r2SCAN gives tetragonal PdAgSn (P4/nmm) a DOS(E$_F$) of 0.35 per eV per atom.